Calculated properties

r2SCAN run on Cs2Na3LiF6 [C2] finished: density = 3.876 g/cm³, mean distance to the nearest neighbour = 2.244 Å, lattice constant a = 5.947 Å, lattice constant b = 11.08 Å, lattice constant c = 5.950 Å, β of the conventional cell = 95.23 °
r2SCAN run on CsScBiH (cesium scandium bismuth hydride) [P3m1, #156] finished: density = 4.607 g/cm³, mean distance to the nearest neighbour = 2.430 Å, lattice constant a = 4.887 Å, lattice constant c = 6.760 Å, mean distance from the Sc site to its first shell of neighbours = 1.887 Å